Computed values

Calculations on orthorhombic LaInO3 (space group Pnma) (element: O) with PBEsol, harmonic yield a PBEsol rms displacement of O along one axis at 298 K of 0.095 Å.